near-interface O vacancy with 2 N substituting for 2 adjacent O in model 2 of a-SiO₂ on a-InGaZnO₄, 0.4 Å into the a-SiO₂ from interface 1 | HSE06 (remark: one site in one model; one charge is only metastable; includes a wider rearrangement of the stack; its depth differs with its charge; this method missed its lab check) | E_t − E_v (0/-2), a-InGaZnO₄ 3.74 eV